Q: What does MACE-MPA-0 (machine-learned potential) give for tetragonal Sr<sub>4</sub>Mg<sub>5</sub>La (space group P4/mmm)?
A: The formation energy is -0.06 eV per atom.

Q: What does DFT (r2SCAN) give for Ti2RhNi8 (space group C2/m)?
A: The mean distance from the Ti site to its 12 nearest neighbours is 2.555 Å.